First-principles data

Calculations on a (110)-oriented FeCu surface [P4/mmm] (5.2 Å thick) with DFT (PBEsol) yield a mean distance to the nearest neighbour of 2.437 Å, a distance between the film's outermost nuclei of 3.426 Å and a shortest distance between two atoms of 2.431 Å.